Calculated properties

Crystal; Symmetry; Theory; Energy of formation [eV/atom]
Co2Y3Zn; P4/mmm; r²SCAN; -0.2
O4VW; Pmc21; GGA-PBEsol; -2.1